According to r2SCAN+rVV10, the reaction N(surface) + 3/2 Cl2(g) → 3 Cl(surface) + 1/2 N2(g) on initially bare ZrN(100), after replacing 2.4 N per nm² by 3 Cl each (0.84 nm² cell) (remark: not checked against measurements) has a mean ΔE_rxn from zero up to this coverage of -6.34 eV.
According to r2SCAN+rVV10, the etch step (*Si)2(*SiBr)SiBr + F2(g) → (*Si)2SiBrF + *SiBrF (F2 breaking the Si-Si dimer bond) on Si(100)-(2×1), with one Br on each dimer atom (1.18 nm² cell) has a Δμ⊥ per cell (outward positive, post-step minus pre-step surface, any gas product gone) of 0.00 e Å.
At the HSE06 ΔSCF on r2SCAN+rVV10 geometries level, a surface Al atom (bonded to 3 N, and to Cl of the adsorbate; level with the adsorbate-free surface's top heavy atom; one of 2 alike) beside reacted Si2Cl6 (split into Cl4Si2 (on Al and N) and 2 × Cl (on Al)) on bare AlN(10-10) (coverage 1.08 per nm²) (remark: its lab check passed, but had no case like this; its calibration, in a metal, may not carry over; other products may be lower) shows an EB(Al 2p3/2) (adsorbate-free surface E_vac = 0, calibrated to one experimental line) of 79.20 eV.
At the LAK on r2SCAN geometries level, the F-43m phase of GaP with Sn-for-Ga substitution at 6.25% of the Ga positions (doping level 1.5×10²¹ cm⁻³) (periodic array of neutral dopants, at the undoped r2SCAN lattice, no spin-orbit coupling) (remark: the same calculation in HSE06 missed its lab check) shows a calculated bandgap shift upon doping, measured between the host-like band edges of -0.063 eV.
At the r2SCAN ΔSCF level, an O atom (of a hydroxyl; neighbours Zn at 2.01 Å (which has 4 O), Zn at 2.13 Å (4 O), In at 2.28 Å (5 O); H at 1.031 Å; 1.03 Å from the defect) at interstitial H (charge -1; as a hydroxyl; nearest metals Zn at 2.3 Å, In at 2.5 Å, Zn at 2.5 Å, In at 2.7 Å and In at 3.0 Å) in non-crystalline In–Ga–Zn oxide with [In]:[Ga]:[Zn] = 3:1:1 (remark: a learned potential made the glass; metals trap two of the electrons, and in HSE06 such forms are almost never as stable as charge +1; without the cell's charged background, about 0.2 eV higher per unit of positive charge) shows an O 1s core-level binding energy shift relative to the O average in the defect-free film of 0.60 eV.
At the r2SCAN level, tetragonal (P42/nmc) Hf0.5Zr0.5O2:Eu with Eu at a cation-site fraction of 6.25% and compensating V_O at an O-site fraction of 1.56% (stress-free, one quasi-random Hf15Zr15Eu2O63 cell) (remark: the same calculation in r2SCAN+rVV10 missed its lab check; the tetragonal cell has distorted in this method) shows a relative energy (polar Pca2_1 phase = 0) of 21.8 meV per formula unit.
At the r2SCAN+rVV10 level, a surface Ni atom (bonded to 4 Si, and to Zr of the adsorbate; level with the adsorbate-free surface's top heavy atom) beside intact adsorbed ZrCp(NMe2)3 on bare NiSi(010), in the setting Pnma, whose b is the shortest axis (coverage 0.44 per nm²) (remark: the thin slab distorts; the surface is metastable, as it has a lower form; partly dissociated, with a bond stretched by over 18%) shows a shortest Ni–Si bond length of 2.22 Å, a maximum bond distance r_max(Ni–Si) of 2.36 Å and a d(Ni–Zr_ads) of 3.22 Å.
According to BEEF-vdW on rev-vdW-DF2 geometries, an ordered monolayer of the amine C6H7N (R-NH2 → RNH2*, R = phenyl) on pristine GaN(10-10) (4.06 molecules per nm², 2 per cell) (remark: this kind of calculation missed its lab check; such changes were mostly too negative; protons moved, so the layer isn't quite the equation's product) has a coating-induced work function change Δφ from the vacuum level shift under flat-band conditions of -0.62 eV.
At the ωB97M-V/C-PCM//B3LYP-D4 level, the cleavage of the Zn–O bond of the Zn(OH)(H2O)2–OIn(OH)2(H2O) cluster by HF in aqueous solution (model of In, Ga, Zn or Sn oxide, e.g. IGZO or ITO) (3 further explicit waters, etchant at 1 mol/L, a path on which the metal first binds the new group) (remark: this method missed its lab check; the change with temperature is unreliable; the metal has fewer neighbors than in many solids, so may react far more easily than its film; the metal may hold too few waters; ωB97M-V's barriers on metals are below measured ones; forms with a further bridge, which can be much lower, were left out) shows a per-bond log10 TST rate (rate in s⁻¹) for 1 M etchant at T = 80 °C of 7.2.
According to rev-vdW-DF2, Zr(N(CH3)2)3Cp adsorbed on Si-terminated ZrSi2(021) (axes c < a < b) has a shortest N-Si distance (adsorbate N, surface Si) of 1.98 Å, a r_max(Zr–C), adsorbate-internal bonds of 2.75 Å, a r_max(Zr–N), adsorbate-internal bonds of 2.39 Å, a r_max(C–N), adsorbate-internal bonds of 1.49 Å and a carbon–carbon bond length in the adsorbate of 1.42 Å.
According to r2SCAN, interstitial H near the interface of Al2O3 on cation-terminated In0.5Ga0.5As(001) (0.1 Å into the amorphous Al2O3 from interface 1, the upper cation-terminated (001) face of In0.5Ga0.5As against Al2O3, bonded to 1 O at charge +1, bonded to 1 O at charge -1) (remark: one site in one model; the H stays a proton, with its electrons on the stack's own atoms; the same calculation in HSE06 missed its lab check) has a Hubbard U of the defect level, U_eff, with q = 0 as the middle charge state of -0.36 eV.
According to r2SCAN, ZB GaN containing 4.17% strontium and 4.17% zirconium (cation basis) (stress-free, one quasi-random Ga44Sr2Zr2N48 cell) (remark: not checked against measurements) has an a-axis length of 4.562 Å.
At the optB88-vdW//rev-vdW-DF2 level, the reaction Cu(hfac)(vtms)(g) + 1/2 chd(g) → Cu(s) + Hhfac(g) + vtms(g) + 1/2 C6H6(g) (Hhfac: hexafluoroacetylacetone (enol), chd: 1,3-cyclohexadiene, hfac: hexafluoroacetylacetonate, vtms: vinyltrimethylsilane, SiC5H12) (remark: this method missed its lab check, putting depositions too far uphill) shows a reaction energy (electronic) of -0.04 eV, a thermodynamic driving force as ΔG of reaction at 200 °C, each gas at 1 bar of -0.92 eV, a thermodynamic driving force as ΔG of reaction at 300 °C, each gas at 1 bar of -1.09 eV and a thermodynamic driving force as ΔG of reaction at 400 °C, each gas at 1 bar of -1.26 eV.
At the HSE06 level, the nitrogen–hydrogen complex (N_{O}–H_{i}) in cubic yttria (space group #206) (charge +1, spin 1/2, about C1 symmetry, nucleus: Y with 5 O at 2.19 to 2.29 Å, 1 H at 2.43 Å and 1 N at 2.44 Å, 2.44 Å from the atom with the most spin) (remark: this charge is never the stable one; the isotropic part lacks core polarization) shows a smallest-magnitude principal value of the ⁸⁹Y hyperfine tensor of -11.1 MHz, an intermediate-magnitude principal component of A(⁸⁹Y) of -11.4 MHz and a largest-magnitude principal value of the ⁸⁹Y hyperfine tensor of -34.9 MHz.
According to r2SCAN, an O atom (bonded to 3 Ga; 3.23 Å from the defect) at interstitial H (charge -1; as a hydroxyl; nearest metals In at 2.5 Å, Ga at 2.6 Å, Ga at 2.6 Å, In at 3.0 Å and Ga at 3.2 Å) in amorphous indium-gallium oxide (1:5 In:Ga) (remark: not checked against measurements; a learned potential made the glass; metals trap two of the electrons, and in HSE06 such forms are almost never as stable as charge +1; without the cell's charged background, about 0.2 eV higher per unit of positive charge; with the core hole its sign may differ) has an initial-state O 1s binding energy relative to the average for oxygen in the defect-free film of -0.15 eV and an initial-state chemical shift of the O 1s XPS binding energy from the same atom's defect-free value of 0.05 eV.
At the RPBE-D3//r2SCAN+rVV10 level, WF6 on an initially clean, non-crystalline HfO2 surface (coverage 0.84 per nm², reacted: split into WF5 (on Hf and O) and F (on Hf), 1 W-F bond opened) (remark: not checked against measurements; one small patch, and a learned potential made the glass; other products may be lower) shows an energy of reactive adsorption from the gas phase, negative for exothermic adsorption of -2.04 eV.